Computed values

LiBaLaMoO6 (R3); TASK; calculated direct–fundamental bandgap difference (TASK) 0.03 eV
Rb2CoSi3O9 (P63/m); r2SCAN meta-GGA; compression modulus 95 GPa
La3NBr3 (I4132); r2SCAN+rVV10; mass per unit volume 6.03 g cm⁻³; energy relative to competing phases 54 meV atom⁻¹; cohesive energy 5.01 eV atom⁻¹; density of states at the Fermi energy 0.34 per eV per atom
Ca3Pd15Ag2 (Cmmm); r2SCAN meta-GGA; mean atomic volume 16.4 Å³/atom